1. gold tin arsenide AuSnAs (P3m1), $\mathrm{Bi_{Sn}}$, substituted fraction x = 1/9: HSE06 near-Fermi-level density of states (DOS, window half-width ≈ 0.4 eV) 0.418 states/eV per atom
2. Hf3Fe2In3 (P31m), Cd substituting for In, 1 in 9: BLYP near-Fermi-level density of states (DOS, window half-width ≈ 0.4 eV) 0.791 states/eV per atom
3. Ti-Pt compound Ti$_{3}$Pt (Pm$\bar{3}$n): TASK near-Fermi-level density of states (DOS, window half-width ≈ 0.4 eV) 1.073 states/eV per atom
4. palladium indium antimonide Pd$_{12}$In$_{3}$Sb (P4/mmm): HSE06 near-Fermi-level density of states (DOS, window half-width ≈ 0.4 eV) 0.394 states/eV per atom
5. Hf$_{3}$ZrC$_{2}$S$_{2}$ (P3m1), neutral $\mathrm{Va_{Hf}}$ (site 2 of 3), supercell size: 32 atoms: AM05 near-Fermi-level density of states (DOS, window half-width ≈ 0.4 eV) 0.236 states/eV per atom
6. μ-Ta$_{7}$Fe$_{6}$: r²SCAN near-Fermi-level density of states (DOS, window half-width ≈ 0.4 eV) 0.813 states/eV per atom, spin polarization near E$_{F}$ 9.23 %, largest on-site spin moment 2.254 μB
7. Mn$_{6}$B$_{2}$Si (Immm), neutral $\mathrm{Va_{Si}}$ (10-fold site), supercell size: 36 atoms: HSE06 near-Fermi-level density of states (DOS, window half-width ≈ 0.4 eV) 0.341 states/eV per atom, spin polarization near E$_{F}$ -28.06 %, net spin magnetization integrated over the cell 68.5 μB, largest on-site spin moment 3.207 μB
8. Rh4CuAg4 (Imm2): r2SCAN+rVV10 near-Fermi-level density of states (DOS, window half-width ≈ 0.4 eV) 1.160 states/eV per atom
9. Heusler FeCo$_{2}$Ga, $\mathrm{Mo_{Fe}}$, substituted fraction x = 1/8: r²SCAN near-Fermi-level density of states (DOS, window half-width ≈ 0.4 eV) 0.376 states/eV per atom, spin polarization near E$_{F}$ 12.52 %, net spin magnetization integrated over the cell 38.29 μB, largest on-site spin moment 3.001 μB
10. Zr$_{3}$TaC$_{2}$N$_{2}$ (R$\bar{3}$m), neutral $\mathrm{Va_{Ta}}$, supercell size: 32 atoms: r2SCAN+SOC near-Fermi-level density of states (DOS, window half-width ≈ 0.4 eV) 0.239 states/eV per atom
11. lithium technetium fluoride LiTcF$_{6}$ (Fm$\bar{3}$m), neutral $\mathrm{H_{i}}$, supercell size: 32 atoms: r²SCAN near-Fermi-level density of states (DOS, window half-width ≈ 0.4 eV) 0.977 states/eV per atom
12. V-Mn-Ir compound V$_{4}$MnIr$_{5}$ (P4/mmm), $\mathrm{Ta_{V}}$ (site 2 of 2), dopant: Ta, 12.5%: GAM near-Fermi-level density of states (DOS, window half-width ≈ 0.4 eV) 1.059 states/eV per atom, spin polarization near E$_{F}$ 3.82 %
13. hafnium titanium tungsten germanide HfTiWGe$_{6}$ (P2), neutral $\mathrm{Va_{Ge}}$ (next to 5 Ge, 1 Hf, 1 Ti and 3 W), supercell size: 36 atoms: r2SCAN+SOC near-Fermi-level density of states (DOS, window half-width ≈ 0.4 eV) 0.351 states/eV per atom
14. Co-Cu-Al compound Co$_{2}$Cu$_{2}$Al$_{3}$ (Cm), neutral $\mathrm{Co_{Al}}$ (next to 2 Al, 5 Co and 3 Cu), supercell size: 35 atoms: PBEsol near-Fermi-level density of states (DOS, window half-width ≈ 0.4 eV) 0.631 states/eV per atom, spin polarization near E$_{F}$ -40.26 %, net spin magnetization integrated over the cell 9.61 μB, largest on-site spin moment 1.527 μB
15. platinum gallium silicide PtGaSi (F$\bar{4}$3m): r2SCAN+SOC near-Fermi-level density of states (DOS, window half-width ≈ 0.4 eV) 0.308 states/eV per atom
16. Sr-Pt-Zn-In compound Sr$_{2}$Pt$_{4}$Zn$_{3}$In (P$\bar{4}$m2): HSE06 near-Fermi-level density of states (DOS, window half-width ≈ 0.4 eV) 0.281 states/eV per atom
17. 1T-VS$_{2}$: r2SCAN+D3(BJ) near-Fermi-level density of states (DOS, window half-width ≈ 0.4 eV) 0.547 states/eV per atom, spin polarization near E$_{F}$ 68.33 %, largest on-site spin moment 1.086 μB
18. Pd4Cu3InSn (Cm): LDA near-Fermi-level density of states (DOS, window half-width ≈ 0.4 eV) 0.344 states/eV per atom
19. Hf$_{2}$CN (Pmm2), $\mathrm{O_{N}}$ (site 3 of 4), substituted fraction x = 1/8: vdW-DF2 near-Fermi-level density of states (DOS, window half-width ≈ 0.4 eV) 0.209 states/eV per atom
20. Ru, $\mathrm{Fe_{Ru}}$, substituted fraction x = 1/36: LDA near-Fermi-level density of states (DOS, window half-width ≈ 0.4 eV) 0.811 states/eV per atom, spin polarization near E$_{F}$ -0.11 %, net spin magnetization integrated over the cell 0.710 μB, largest on-site spin moment 0.831 μB
21. strontium gold zinc silicide Sr$_{2}$Au$_{4}$ZnSi$_{3}$ (P$\bar{4}$m2), neutral $\mathrm{Va_{Sr}}$, supercell size: 30 atoms: PBEsol near-Fermi-level density of states (DOS, window half-width ≈ 0.4 eV) 0.396 states/eV per atom
22. zirconium zinc phosphide Zr$_{3}$ZnP (Cmcm): GAM (remark: doubtful: it relaxed to a cell whose proportions differ from the given one's by over 8%) near-Fermi-level density of states (DOS, window half-width ≈ 0.4 eV) 0.751 states/eV per atom
23. Sr-Au compound Sr$_{7}$Au$_{3}$ (P6$_{3}$mc), neutral $\mathrm{Va_{Sr}}$ (site 2 of 3), supercell size: 40 atoms: PBEsol near-Fermi-level density of states (DOS, window half-width ≈ 0.4 eV) 0.773 states/eV per atom
24. MgLa2Sn9 (P4/mmm): r²SCAN near-Fermi-level density of states (DOS, window half-width ≈ 0.4 eV) 0.468 states/eV per atom